Crystal & Case & Method & Remark & Energy of the initial state relative to the neutral dangling bond alone and H2 in the gas [eV] & Energy of the transition state relative to the neutral dangling bond alone and H2 in the gas [eV] & Energy of the final state relative to the neutral dangling bond alone and H2 in the gas [eV] & Reaction energy from separated reactants to separated products [eV] \\
\hline
Si dangling bond (backed by two Si and one O) near the interface of SiO2 on Si(001) under 1.5% biaxial tension & 0.7 Å into the Si from interface 2, total charge 0, reaction: Si• + H2 → Si-H + H & r²SCAN+rVV10 & one path at one site in one model; the released atom ends up bonded, not free; the same calculation in HSE06 missed its lab check & 0.40 & 0.87 & 0.31 & 1.24 \\